DFT results

| Compound | System | Method | Remark | Result |
|---|---|---|---|---|
| t-phase ZrO$_{2}$ (P42/nmc) with 12.5% Yb (cation-site basis) and 3.12% compensating O vacancies (O-site basis) | stress-free, one quasi-random Zr28Yb4O62 cell | r2SCAN+rVV10 | - | ECN of Yb 7.7; average length of bonds to Yb 2.301 Å; ECN of Zr 6.8; average length of bonds to Zr 2.157 Å; ECN of O 3.5; average length of bonds to O 2.172 Å |
| Yb:Hf$_{0.5}$Zr$_{0.5}$O$_{2}$ in the antipolar Pbca phase, 18.8 cation% Yb, with compensating V_O on 4.69% of O sites | stress-free, one quasi-random Hf13Zr13Yb6O61 cell | r2SCAN+rVV10 | a more distorted form of the stress-free antipolar phase is lower | ECN of Yb 6.6; average length of bonds to Yb 2.247 Å; ECN of Hf 6.6; average length of bonds to Hf 2.125 Å; ECN of Zr 6.5; average length of bonds to Zr 2.142 Å |
| Yb-doped monoclinic ZrO$_{2}$ (P21/c) with Yb on 18.8% of cation sites and charge-compensating vacancies on 4.69% of O sites | stress-free, one quasi-random Zr26Yb6O61 cell | r2SCAN+rVV10 | the monoclinic phase is strongly distorted | ECN of Yb 6.3; average length of bonds to Yb 2.236 Å; ECN of Zr 6.4; average length of bonds to Zr 2.133 Å; ECN of O 3.4; average length of bonds to O 2.151 Å |